{"formula": "tetragonal InGaP2(001) [zincblende (100)] on tetragonal Cu2CdSnS4(001)", "xc": "r2SCAN+rVV10", "work per unit area to separate the interface into two free surfaces [J/m²]": 1.50, "shortest distance across the interface [Å]": 2.23, "interface dipole barrier [eV]": 0.176}
{"formula": "hexagonal Ti2InN(0001) on monoclinic LaTaO4(001)", "xc": "r2SCAN+rVV10", "remark": "this method failed a lab check: work of separation", "work per unit area to separate the interface into two free surfaces [J/m²]": 1.83}
{"formula": "tetragonal InGaSb2(112) [zincblende (110)] on hexagonal MoTe2(0001)", "xc": "r2SCAN+rVV10", "work per unit area to separate the interface into two free surfaces [J/m²]": 0.237, "shortest distance across the interface [Å]": 3.67, "interface dipole barrier [eV]": -0.00817}
{"formula": "rhombohedral NaYS2(0001) on pyrochlore-type La2Zr2O7(110)", "xc": "r2SCAN+rVV10", "work per unit area to separate the interface into two free surfaces [J/m²]": 0.663, "shortest distance across the interface [Å]": 2.25, "interface dipole barrier [eV]": -1.04}
{"formula": "cubic TiIr3(110) on cubic Cu3NbSe4(110), lattice match 2", "xc": "r2SCAN+rVV10", "remark": "this method failed a lab check: work of separation", "work per unit area to separate the interface into two free surfaces [J/m²]": 2.94}
{"formula": "cubic FeNi3(110) on bixbyite Lu2O3(110)", "xc": "r2SCAN+rVV10", "remark": "this method failed a lab check: work of separation", "work per unit area to separate the interface into two free surfaces [J/m²]": 2.24}
{"formula": "face-centered cubic Au(100) on B1 LiF(100), lattice match 2", "xc": "r2SCAN+rVV10", "remark": "this method failed a lab check: work of separation", "work per unit area to separate the interface into two free surfaces [J/m²]": 0.413}
{"formula": "cubic ThO2(111) on α-CaF2(111)", "xc": "r2SCAN+rVV10", "work per unit area to separate the interface into two free surfaces [J/m²]": 1.47, "shortest distance across the interface [Å]": 2.42, "interface dipole barrier [eV]": 0.116}
{"formula": "rock-salt NbN(100) on tetragonal BAsO4(100)", "xc": "r2SCAN+rVV10", "remark": "this method failed a lab check: work of separation", "work per unit area to separate the interface into two free surfaces [J/m²]": 2.00}
{"formula": "tetragonal Y2BiO2(103) on B1 MgO(100)", "xc": "r2SCAN+rVV10", "remark": "this method failed a lab check: work of separation", "work per unit area to separate the interface into two free surfaces [J/m²]": 0.775}
{"formula": "δ-MoN-structured MoN(0001)–W(110) interface", "xc": "r2SCAN+rVV10", "reversible work per unit area to separate the interface into two free surfaces [J/m²]": 5.39, "adhesion energy Wad (capped at twice the metal's surface energy) [J/m²]": 5.39, "contact angle [°]": 67.9, "interlayer distance at the interface [Å]": 1.22}
{"formula": "cubic KBr(100) on ferroelectric orthorhombic HfO2(100)", "xc": "r2SCAN+rVV10", "work per unit area to separate the interface into two free surfaces [J/m²]": 0.372, "shortest distance across the interface [Å]": 2.75, "interface dipole barrier [eV]": -1.31}
{"formula": "δ-MoN-structured MoN(10−10)–TiN(001) interface", "xc": "r2SCAN+rVV10", "reversible work per unit area to separate the interface into two free surfaces [J/m²]": 2.63, "adhesion energy Wad (capped at twice the metal's surface energy) [J/m²]": 2.63, "interlayer distance at the interface [Å]": 2.07}
{"formula": "P21/c Pt5Se4(001) on Fm-3m Au(111), fit 2", "xc": "r2SCAN+rVV10", "work per unit area to separate the interface into two free surfaces [J/m²]": 1.39, "shortest distance across the interface [Å]": 2.63, "work function of the film minus that of the substrate [eV]": -0.0301}
{"formula": "rhombohedral Sr2NI(10-14) on cubic InP(110)", "xc": "r2SCAN+rVV10", "work per unit area to separate the interface into two free surfaces [J/m²]": 0.686, "shortest distance across the interface [Å]": 2.28, "interface dipole barrier [eV]": -1.63}
{"formula": "body-centered cubic Mo(100) on β-SiB3(100)", "xc": "r2SCAN+rVV10", "remark": "this method failed a lab check: work of separation", "work per unit area to separate the interface into two free surfaces [J/m²]": 4.96}